According to hybrid DFT (HSE06), a nearest-neighbor Sn(C)–V(C) pair in cubic diamond (C) (charge -1, spin 1/2, about C2h symmetry, nucleus: C with 4 C at 1.54 to 1.55 Å, 2.41 Å from the atom with the most spin, mean of 4 alike) has a ¹³C hyperfine tensor eigenvalue with the smallest absolute value of 8.72 MHz, a middle principal component of the carbon-13 HFC tensor (ordered by magnitude) of 8.79 MHz, a largest-magnitude principal component of the carbon-13 HFC tensor of 14.1 MHz and a core polarisation term of the ¹³C isotropic HFCC of -1.69 MHz.
At the hybrid DFT (HSE06) level, Ca(Si) in 4H-SiC (P6_3mc) (4H polytype, charge +1, spin 3/2, on the quasi-cubic site of Si, about Cs symmetry, nucleus: C with 4 Si at 1.86 to 1.90 Å, 5.54 Å from the atom with the most spin, mean of 2 alike) (remark: a state with opposed spins is lower; the ground state is unsure) shows a ¹³C hyperfine tensor eigenvalue with the smallest absolute value of 0.54 MHz, a middle principal component of the carbon-13 HFC tensor (ordered by magnitude) of 0.66 MHz, a largest-magnitude principal component of the carbon-13 HFC tensor of 7.95 MHz and a core polarisation term of the ¹³C isotropic HFCC of -2.71 MHz.
At the hybrid DFT (HSE06) level, a nearest-neighbor C(O)–Zr(Hf) pair in o-HfO2 (Pca2_1) (charge -1, spin 1/2, on the O site with 4 Hf at a mean 2.18 Å, about C1 symmetry, nucleus: C with 3 Hf at 2.13 to 2.22 Å and 1 Zr at 2.19 Å, part of the defect and with the most spin) (remark: this charge is never the stable one; the electron may be partly the host's own) shows a ¹³C hyperfine tensor eigenvalue with the smallest absolute value of -28.4 MHz, a middle principal component of the carbon-13 HFC tensor (ordered by magnitude) of -29.6 MHz, a largest-magnitude principal component of the carbon-13 HFC tensor of 147 MHz and a core polarisation term of the ¹³C isotropic HFCC of -68.0 MHz.